{"formula": "sylvite (KCl)", "xc": "PBE0@PBE", "calculated E_gap [eV]": 7.10, "expt.": "band gap = 8.4 eV (direct)"}
{"formula": "ScYLu2O6", "sg": "R32", "case": "at 4.5 GPa", "xc": "MACE-MPA-0 (machine-learned potential)", "atomic volume [A^3/atom]": 13.3}